Simulation summary

orthorhombic ScCoGe3 (space group Cmmm); r2SCAN; crystal density: 6.38 g cm⁻³; signed distance to the hull of all other phases (positive above): 39 meV atom⁻¹; E_coh: 4.46 eV per atom; electronic DOS g(EF): 0.50 per eV per atom
ZnHfN2 (space group P3m1); r2SCAN; ΔHf: -1.17 eV per atom
magnesium aluminium oxide spinel (space group Fd-3m); r2SCAN+rVV10; ΔHf: -3.30 eV per atom; vs observed: formation enthalpy = -2299.1 kJ/mol (spinel, 298.15 K, about 15% inversion)
orthorhombic MgHgS2 (space group Pmn21); HSE06, with r2SCAN's spin-orbit correction; computed band gap Eg in the photovoltaic cell: 1.87 eV
cubic Ni3Si (trinickel silicide) (space group Pm-3m), (211) face, NSP calculation; r2SCAN; surface energy: 2.45 J/m^2
monoclinic GaV3O9 (space group C2/c); G0W0 from HSE06; minimum direct G0W0 band gap (HSE06 starting point): 4.92 eV; minimum direct gap minus fundamental gap (G0W0 on HSE06): 0.02 eV
orthorhombic RbLiCl2 (space group Cmcm); AFQMC on cohesion (against r2SCAN+rVV10); cohesive energy correction ΔE_coh from AFQMC: -0.01 eV per atom
tetragonal Mn6AlGe (space group P4/mmm); r2SCAN; crystal density: 6.39 g cm⁻³; signed distance to the hull of all other phases (positive above): 4 meV atom⁻¹; E_coh: 3.52 eV per atom; electronic DOS g(EF): 0.49 per eV per atom